DFT results

hexagonal zirconium boride (ZrB2) (space group P6/mmm), single additional Re atom, having replaced one B by kick-out, that B pushed off its site by r²SCAN => Re site moment, m(Re) 0 Bohr magnetons, Ω_rel 31.1 Å³, nearest Re–B separation 2.03 Å